{"compound": "β-Si3N4", "system": "Si-O pair (Si_N–O_N), charge -1, spin 1/2, on the N site with 3 Si at a mean 1.74 Å and the N site with 3 Si at a mean 1.74 Å, about C1 symmetry, nucleus: Si with 3 N at 1.75 to 1.78 Å, with the most spin", "method": "HSE", "remark": "the isotropic part lacks core polarization", "weakest principal silicon-29 hyperfine coupling [MHz]": -1011, "intermediate-magnitude principal value of the ²⁹Si hyperfine tensor [MHz]": -1012, "²⁹Si HF tensor principal value Aii (largest in magnitude) [MHz]": -1157}
{"compound": "α-Al2O3(0001) hydroxylated to 15.3 bridging OH/nm²", "system": "reaction O-H* + Si3H8 → O-SiH2(SiH3)* + SiH4 (first ligand exchange), 1.37 nm² cell", "method": "r²SCAN+rVV10", "highest occupied level of the slab relative to the vacuum level before the reaction [eV]": -5.57, "slab LUMO energy relative to vacuum before the reaction step [eV]": -0.60, "slab HOMO energy vs. vacuum after reaction (any gas-phase product removed) [eV]": -5.27, "lowest unoccupied eigenvalue of the final-state slab (E_vac = 0, any gas-phase product removed) [eV]": -0.79}
{"compound": "amorphous InGaZnO_x (In/Ga/Zn molar ratio 2/3/1)", "system": "O atom (bonded to 2 Ga; to 3 Ga without the defect; 3.03 Å from the defect) at interstitial H (charge -1; as H on metal; nearest metals Ga at 1.5 Å, Ga at 2.4 Å, Ga at 2.8 Å, Ga at 3.1 Å and Ga at 3.3 Å)", "method": "LAK on r²SCAN geometries", "remark": "such values missed their lab check; a learned potential made the glass; usually not the lowest form at this charge; includes a lasting rearrangement of the glass", "¹⁷O NMR quadrupolar coupling parameter C_Q [MHz]": -4.39}
{"compound": "amorphous InGaZnO_x (In/Ga/Zn molar ratio 2/1/3)", "system": "In atom (with a share of the trapped electrons; neighbours O at 2.17, 2.31, 2.37 and 2.47 Å; nearest metal Zn at 3.21 Å; 1.79 Å from the defect) at an O vacancy with one H 2.6 Å away (charge -1; as H on metal; the missing O was bonded to 3 In and 1 Zn; the metals nearest to the vacant site are In at 1.8 Å, Zn at 2.3 Å, In at 2.3 Å, In at 2.6 Å and Zn at 2.8 Å)", "method": "HSE06 ΔSCF on r²SCAN geometries", "remark": "not checked against measurements; a learned potential made the glass; it may ionize in a larger cell; metals trap two of the electrons, and in HSE06 such forms are almost never as stable as charge +1; without the cell's charged background, about 0.2 eV higher per unit of positive charge", "In 3d core-level binding energy shift relative to the In average in the defect-free film [eV]": -0.75}
{"compound": "MgAl2O4 spinel", "space_group": "Fd-3m", "system": "W interstitial defect (W_i)", "method": "r²SCAN with HSE06 band edges", "remark": "a lower state may be missing; an unsure finite-size correction", "zero-phonon line (ZPL) for electron capture at q = +4 [eV]": 4.52, "Franck–Condon shift for electron capture at charge +4 [eV]": 1.20, "⟨ħω⟩ (e⁻ capture, initial q = +4) [meV]": 91, "HR factor S, lower limit (e⁻ capture, charge state +4)": 13.2, "classical electron capture barrier ΔEb (initial charge +4) [eV]": 2.29, "emission bandwidth at room temperature for electron capture by a center of charge +4 [eV]": 0.80}
{"compound": "chlorinated (-111) facet of m-HfO2 carrying 9.2 Cl per square nanometre", "system": "reaction Hf(OH)2* + 2 Cl* → Hf vacancy + HfCl2(OH)2(g) at a top Hf atom (originally bonded to 4 O and 3 Cl), 1.31 nm² cell", "method": "ωB97M-V//r²SCAN+rVV10", "remark": "not checked against measurements; a state may be metastable; includes the strain of a crowded layer; may include a rearrangement of the surface", "energy required for desorption of the etch product [eV]": 3.52}
{"compound": "aqueous cleavage of the Zn-O bond of Zn(OH)(H2O)2-OGa(OH)2(H2O) (a cluster model of an oxide of In, Ga, Zn or Sn, such as IGZO or ITO) by HF with H3O⁺", "system": "3 further explicit waters, etchant at 1 mol/L, its parts already together, a path on which the metal first binds the new group", "method": "LC-ωPBE-D3(BJ)/SMD//B3LYP-D4", "remark": "this method missed its lab check; the metal has fewer neighbors than in many solids, so may react far more easily than its film; the metal may hold too few waters; ωB97M-V's barriers on metals are below measured ones; forms with a further bridge, which can be much lower, were left out", "largest free energy barrier at 25 °C measured from the reactants or any preceding minimum [kJ mol⁻¹]": 31.8, "lg(k/s⁻¹) per bond from Eyring theory at 25 °C and c(preassociated etchant) = 1 mol/L": 7.2}
{"compound": "N2O adsorbate on Ir(111) with a preadsorbed Me-amd density of 2.5 nm⁻²", "system": "1.61 nm² cell, Me-amd: N,N'-dimethylacetamidinate", "method": "r²SCAN+rVV10//rev-vdW-DF2", "remark": "the same calculation in rev-vdW-DF2 missed its lab check on clean surfaces; the clean surface's cell may differ in width", "change in adsorbate binding energy from the clean surface (positive = weakened, negative = strengthened) [eV]": -0.50}
{"compound": "single Ru adatom on monolayer WSe2 under 3% of biaxial tension", "method": "GGA-PBEsol", "remark": "the same calculation in r2SCAN+rVV10 missed its lab check on barriers", "Ea for hopping along the fast-diffusion direction [eV]": 1.164}
{"compound": "Nb-Al compound NbAl3", "space_group": "I4/mmm", "system": "La diffusion by exchange with a vacancy, on Al's site, paired with a vacancy of Al", "method": "RPBE on r²SCAN geometries", "remark": "the same calculation in r2SCAN missed its lab check", "activation energy of diffusion at a fixed vacancy concentration [eV]": 1.42}
{"compound": "surface reaction Si3H8* → SiH3SiHSiH3* + H* over CoSi(100) (Co/Si termination) at a Me-amd coverage of 3.2 per nm²", "system": "1.56 nm² cell, Me-amd: N,N'-dimethylacetamidinate", "method": "harmonic transition-state theory on RPBE//rev-vdW-DF2", "remark": "the layer has a lower arrangement that the search missed; the barrier may be far too high, as the path may not begin at the reactant's lowest pose", "log10 of the reactive sticking coefficient at 300 °C, neglecting site blocking by the layer": -37.9}
{"compound": "2H-WS2", "system": "H-Mo pair (H_i–Mo_W), 2H polytype, at the measured lattice, charge 0, Cs symmetry, local vibrational mode: the highest of 4, mainly a stretch of S-H", "method": "GGA-PBEsol", "remark": "rough, as the stretch pulls hard on its neighbours", "harmonic vibrational frequency [cm⁻¹]": 1715}